Simulation summary

crystal  space group  functional  remark  energy of mixing from NbAu2 and TaAu2 in the P6/mmm structure [meV/atom]
Ta2NbAu6  R-3m  LAK  doubtful: it includes the strain energy of another functional's geometry  -0.624